Simulation summary

With PBEsol ΔSCF on r2SCAN+rVV10 geometries, we obtain for a Cl atom (bonded to Al, and to Ir of the surface) of intact adsorbed AlMeCl2 on bare Ir(111) slab (coverage = 0.98/nm2) (remark: not checked against measurements) a core-level Cl 2p3/2 binding-energy shift (relative to Cl bonded to Al in gaseous AlMeCl2, after adding the adsorbate-free surface's work function) of -1.69 eV.